Calculated properties

orthorhombic Ag₂FeO₃ (Cmc2₁) | DFT (r2SCAN) | volume: 14.1 Å³ per atom
NaBaAlF6 (F-43m) | DFT (r2SCAN) | shear modulus: 32 GPa | Young's modulus: 83 GPa
orthorhombic Cs₂NiAs₂ (Cmcm) | r2SCAN+rVV10 | density: 5.05 g/cm³ | energy above competing phases: -36 meV/atom | cohesive energy: 3.08 eV/atom
hexagonal zinc metatitanate | r2SCAN+rVV10 | net magnetic moment: 0.00 μB per atom
orthorhombic MnGaO₂(OH)₂ (Fdd2) | r2SCAN+U | net magnetic moment: 0.00 μB per atom
orthorhombic YRh₃Si₂ (Imma) | DFT (r2SCAN) | volume: 15.7 Å³ per atom
Mn2O(PO4) (C2/c) | r2SCAN+U | volume: 11.5 Å³ per atom
rhombohedral Cs₂LiAlF₆ (R3̄m) | DFT (r2SCAN) | volume: 15.4 Å³ per atom
Hf5Ni8Ga3 (Pm-3m) | DFT-PBE | shear modulus: 29.2 GPa | Young's modulus: 82 GPa
rhombohedral LiNbN₂ (R3̄m) | an optimally tuned hybrid with spin-orbit coupling | calculated band gap: 1.55 eV
monoclinic BaCoS₂ (P2₁/m) | r2SCAN+rVV10 | formation energy: -1.44 eV per atom
triclinic As₆O₅Cl₈ (P1) | r2SCAN+D4 | volume: 23.6 Å³ per atom
NaMnTe2 (P3121) | DFT (r2SCAN) | net magnetic moment: 1.00 μB per atom
ScZr3Ni12 (P-6m2) | DFT (r2SCAN) | volume: 12.7 Å³ per atom
hexagonal RbPbLuF₆ (P6̄) | DFT (r2SCAN) | density: 7.40 g/cm³ | cohesive energy: 4.92 eV/atom
orthorhombic RbSb (P2₁2₁2₁) | DFT (r2SCAN) | density: 3.96 g/cm³ | energy above competing phases: -38 meV/atom | cohesive energy: 2.22 eV/atom [experimental value: density = 4.08 g/cm³ (X-ray)]
rhombohedral sodium yttrium sulfide (R3̄m) | DFT-PBE | net magnetic moment: 0.00 μB per atom
monoclinic CoMnF₄ (Cm) | r2SCAN+U | density: 4.55 g/cm³ | energy above competing phases: 30 meV/atom
CaSn(BO3)2 (R-3) | hybrid DFT (HSE06) | calculated band gap: 5.88 eV
rhombohedral potassium metaantimonate (R3̄) | hybrid DFT (HSE06) | calculated band gap: 4.40 eV
trigonal hafnium tungstate (P3̄m1) | r2SCANh | volume: 16.6 Å³ per atom
monoclinic CsRb₄Br₅ (C2/m) | r2SCAN+rVV10 | volume: 45.9 Å³ per atom
rhombohedral Ca₃Pt₂ (R3̄) | DFT (r2SCAN) | density: 6.78 g/cm³ | energy above competing phases: -24 meV/atom | cohesive energy: 4.43 eV/atom | states at Fermi level: 0.38 per eV per atom
Na3CrCl5 (Cmmm) | r2SCAN+U+rVV10 | volume: 23.6 Å³ per atom